We ran SevenNet-0 (machine-learned potential) on a Be-for-Ga substitution (next to 3 As and 1 P) in InGa3PAs3 [Pmm2] (1/12 substitution) and found that its ΔE_sub is 0.23 eV. When the (100) facet of Sr2Au2Al [Fdd2] (thickness t = 8.1 Å) is calculated with hybrid DFT (HSE06), the mean density of states in a window of roughly ±0.2 eV centred on EF is 0.411 states/eV per atom. When MgCdSSe [P4/mmm] is calculated with hybrid DFT (HSE06), the calculated min. direct gap is 1.956 eV. We ran DFT-PBEsol on the (001) surface of KCN [Pmmn] (21.1 Å film) and found that its surface formation energy is 0.32 J m-2.